Task: estimate the HSE result for triclinic Ag4Ba3S5 (P-1).
Answer: computed band gap 1.8 eV

Task: estimate the HSE result for rhombohedral O6PbRb2Se2 (R-3m).
Answer: computed band gap 4.3 eV

Q: What does HSE give for BiSbS3 (Pnma)?
A: The computed band gap is 1.9 eV.

Q: What does HSE give for triclinic AlBe3Ga7I16 (P1)?
A: The computed band gap is 2.9 eV.